DFT results

Compound & Space group & System & Method & Result \\
\hline
WReS3Se & - & sheet & PBEsol & calculated band gap 0.00 eV \\
Ga2AlAs3 & I-4m2 & +2% biaxial strain in the (001) plane & r²SCAN & energy relative to the unstrained cell 6.740 meV/atom; mean in-plane stress, positive in tension 2.300 GPa \\
Li2TiMoO6 & R3 & - & CHGNet 0.3.0 (machine-learned potential) & elastic constant C44 12.13 GPa; Poisson's ratio (Hill average) 0.342; longitudinal speed of sound in a polycrystal 5.096 km/s; transverse speed of sound in a polycrystal 2.500 km/s; elastic Debye temperature 376.1 K \\
Al3NPAs & P3m1 & +1.5% uniaxial strain along [0001] & PBE & mean transverse strain -0.356 % \\
KSrZrNbO6 & P42/mmc & - & MACE-MPA-0 (machine-learned potential) & bulk modulus 153 GPa \\
cubic Pb2ScTaO6 & Fm-3m & - & PBE & formation energy -2.33 eV per atom \\
HfZr2MoN4 & Pmm2 & - & MS2 & calculated band gap 0.00 eV \\
ScInN2 & P3m1 & - & MACE-MPA-0 (machine-learned potential) & shear modulus (Hill average) 44.62 GPa; Young's modulus (Hill average) 118.0 GPa; elastic constant C11 187.0 GPa; elastic constant C12 96.30 GPa; elastic constant C13 73.37 GPa; elastic constant C33 146.8 GPa \\